First-principles data

[DFT (PBEsol)] (001) La2PdAs surface (No. 63), thickness t = 6.5 Å: calculated bandgap energy = 0.00 eV
[r2SCAN meta-GGA] Sc3As2S, slab model of the (10-10) surface, film thickness ~10 Å, {211}-oriented with respect to the parent cubic axes, Bi in place of the outermost Sc: density of electronic states g(E) within roughly 0.2 eV on either side of the Fermi level = 0.248 states/eV per atom
[MACE-MPA-0 (machine-learned potential)] Nb4Co4Si3Ge (No. 215): formation energy = -0.48 eV atom⁻¹
[PET-MAD-S 1.6 (machine-learned potential)] Rb4NaAgLi2Te4 (I-42m): formation energy = -1.12 eV atom⁻¹